Computed values

[r²SCAN] Sc2Hf3Fe2 (space group C2/m): mean spins by Hirshfeld partitioning (Fe) = 1.24 μB
[r²SCAN] WPt5 (space group Cmmm): asymmetry parameter η of the W EFG tensor = 0.59
[GW (G0W0 from r²SCAN)] ZnNiPt2O6 (space group Cmmm): computed VBM–CBM gap = 1.52 eV
[r²SCAN] ZrCr2CP (space group Cmcm): θCW = -112 K
[r²SCAN] PbAu2S4 (space group I41/a), 197Au Mössbauer spectrum: ΔEQ(Au) = 2.56 mm/s, principal EFG component Vzz at the Au site = 23.8 ×10²¹ V/m², asymmetry parameter η of the Au EFG tensor = 0.27
[r²SCAN+SOC] Cr4Mn3 (space group I4/mmm): magnetocrystalline anisotropy constant = 0.027 MJ/m³, MCA energy = 0.0023 meV per magnetic atom
[r²SCAN] BaMgF4 (space group Cmc21): average linear TEC at T = 200 K = 15.0 10⁻⁶/K, average linear TEC at room temperature = 17.2 10⁻⁶/K, average linear TEC at T = 400 K = 18.1 10⁻⁶/K, average linear TEC at T = 500 K = 18.7 10⁻⁶/K, average linear TEC at T = 700 K = 19.1 10⁻⁶/K
[r²SCAN] La3Ir2 (space group P-3m1), 193Ir Mössbauer spectrum: ΔEQ(Ir) = -2.38 mm/s, principal EFG component Vzz at the Ir site = -15.4 ×10²¹ V/m², asymmetry parameter η of the Ir EFG tensor = 0.00
[r²SCAN+SOC] VPt6Sn (space group P4/mmm): magnetocrystalline anisotropy constant = 1.13 MJ/m³, MCA energy = 0.88 meV per magnetic atom
[r²SCAN with HSE06's shift] amorphous Sb11Se82S7: computed band gap energy by the Tauc method = 1.539 eV, refractive index at a wavelength of 1550 nm = 2.688
[r²SCAN] CaAu2 (space group P63/mmc): principal EFG component Vzz at the Au site = 18.9 ×10²¹ V/m², asymmetry parameter η of the Au EFG tensor = 0.00, magnitude of CQ(Au) = 250 MHz, position of the highest-frequency peak in the gold NQR spectrum = 125 MHz
[r²SCAN] VPd5Au2 (space group Pbam), gold-197 Mössbauer spectra: ΔEQ(Au) = -0.71 mm/s, principal EFG component Vzz at the Au site = -6.70 ×10²¹ V/m², asymmetry parameter η of the Au EFG tensor = 0.09